Calculations on the etch step (*N)2SiCl2 + HF(g) → (*N)SiCl2F + *NH (HF breaking the Si-N back bond; once the site has reacted with 1 HCl; the site also has a dative bond to *NH2) on Cl/NH-terminated β-Si3N4(0001) (6.0 Cl/nm², 6.0 NH/nm²) (1.50 nm² cell) with r2SCAN+rVV10 (remark: includes the relief of any strain from the step before; other bonds change too) yield a shift in the cell's outward dipole moment in the adsorbed-product state, referenced to the surface before the step of 0.29 e Å. With r2SCAN+rVV10, we obtain for the reaction O-AlEt2* + N2O → O-AlEt(OEt)* + N2 (oxidant's insertion; following O-H* + AlEt3 → O-AlEt2* + C2H6; the grafted Al is bonded to one O and one OH of the surface) on α-cristobalite SiO2(101) at a hydroxyl coverage of 4.9 nm⁻² (one OH per silanol Si) (1.63 nm² cell) a change in outward dipole moment per cell from the pre-reaction to the post-reaction surface (any gaseous product removed) of 0.12 e Å. With r2SCAN+rVV10, we obtain for the etch step (*Ge)GeF3 + *Ge-F → *Ge + *Ge + GeF4(g) (GeF4 leaving, with a neighbour's F; once the site has reacted with 2 F2) on Ge(110):F (1 F per top Ge) (1.36 nm² cell) a Δμ_z per cell (TS − initial surface, z pointing out of the surface) of 0.31 e Å and a Hirshfeld charge of the reacting F in the TS of -0.14 e. With r2SCAN+rVV10, we obtain for the reaction O-H* + O-Sn(NMe2)3* → (O)2Sn(NMe2)2* + HNMe2 (later ligand exchange; following O-H* + Sn(NMe2)4 → O-Sn(NMe2)3* + HNMe2; the grafted Sn is bonded to one O of the surface) on Si(100)-(2×1), with one OH and one H on each dimer, and every OH on the same side of the row (1.18 nm² cell) (remark: may be largely strain) a change in outward dipole moment per cell from the pre-reaction to the post-reaction surface (any gaseous product removed) of -0.08 e Å.